Simulation summary

AgAu$_{2}$Zn$_{5}$ (space group I4/mmm, No. 139) by r2SCAN -> width of the hyperbolic region 0.00 eV, average interband ε₂ between 800 and 2500 nm 36
Sc$_{3}$ON$_{2}$ (space group Immm, No. 71) by r2SCAN -> bulk modulus 206 GPa
LiAgH$_{2}$F$_{8}$ (space group P-1, No. 2) by r2SCAN+rVV10 -> hole effective mass m$_{h}$* at 14° from the b* axis 3.8 m_0, hole effective mass m$_{h}$* at 14° from [100] 8.8 m_0
Mn$_{3}$Cr$_{3}$W$_{2}$O$_{16}$ (space group P1, No. 1) by r2SCAN+U -> effective mass of electrons 7.70 m_0
Rb$_{2}$CuBr$_{2}$Cl$_{4}$ (space group I4/mmm, No. 139) by HSE06 -> max. abs. magnetic moment per Cu atom (within atomic spheres) 0.59 μ_B
Mg$_{3}$ZrIn$_{4}$ (space group I4/mmm, No. 139) by r2SCAN -> ρλ figure of merit along the worst transport axis 18.3 ×10⁻¹⁶ Ω m²
CrRh (space group Cmmm, No. 65) by r2SCAN -> avg. Bader charge (Cr) 0.83 e, avg. Bader charge (Rh) -0.83 e
Th$_{2}$OsInPb (space group P2$_{1}$/m, No. 11) by r2SCAN -> lightness (L*) 79, CIE a* 3, b* value 3, metric chroma C*$_{ab}$ 4